Simulation summary

At the derived from AMSET without the carriers' screening of phonons (r2SCAN's bands fitted to HSE06's, with spin-orbit coupling), and from the phonons' Boltzmann equation (r2SCAN+rVV10) level, AsInSeZn (space group Pmn2_1, #31) (temperature: 300) shows a figure of merit zT at 600 K and optimal hole doping, with κl scaled from its 300 K value of 0.155. At the r²SCAN level, Mg5N5V (space group Pbcm, #57) shows a volume of 11.4 Å³ per atom. At the r2SCAN+U level, GeNiO3 (space group R-3, #148) shows a min ω_opt(Γ) of 180 cm⁻¹. According to Boltzmann equation in r2SCAN, Ca2Ge3O8 (space group C2/m) has a proportion of κL due to wave-like phonon tunnelling at room temperature (Boltzmann equation, r2SCAN) of 6.37 %, a ratio of maximum to minimum directional lattice thermal conductivity at room temperature from the Boltzmann transport equation with the r2SCAN functional of 1.67, a smallest principal value of the lattice thermal conductivity tensor at room temperature calculated with the r²SCAN functional of 6.07 W/(m·K), a r2SCAN BTE mode-averaged phonon linewidth normalized by frequency at room temperature of 2.51 % and a Tr(κL)/3 at room temperature from DFT (r2SCAN) and the Boltzmann transport equation of 7.63 W/(m·K). According to r²SCAN, C6Rb (space group P6_3/mmc, #194) has a heat of formation of -0.05 eV per atom. At the r²SCAN level, CoNiZr2 (space group Amm2, #38) shows a heat of formation of -0.34 eV per atom. According to HSE06, on the structure from r2SCAN, of the electrons alone, at long wavelengths, O7Si2Ti2 (space group C2/m, #12) has a birefringence of 0.073 and a refractive index of 1.842. According to r²SCAN, AuCa2F8La (space group I4/mmm, #139) has a mass density of 5.31 g/cm^3, an energy above the convex hull of competing phases of 155 meV per atom and a cohesive energy of 5.14 eV per atom. According to Boltzmann equation in PET-OMat, on a structure that the potential relaxed and DFT didn't, α-manganese molybdate (space group C2/m, #12) (temperature: 300) (remark: without scattering by spins) has a κL along b at room temperature (BTE, MLIP) of 1.21 W/(m·K) and a lattice contribution to the c-axis thermal conductivity at room temperature from Boltzmann transport theory with a machine learning potential (MLP) of 1.39 W/(m·K). According to r2SCAN+U, with HSE06's ε∞, manganese titanate-II has a static relative permittivity of 29.5. As measured, MnTiO3 (R-3) has a static permittivity of 20.4 (ceramic, at microwave frequency). At the r2SCAN+rVV10 level, ILa5SbTe3 (space group I4mm, #107) shows a bulk modulus of 58 GPa. According to HSE06, Sr2Cu2ZnO2S2 (space group I4/mmm) has a magnetic moment per atom of 0.00 μ_B/atom.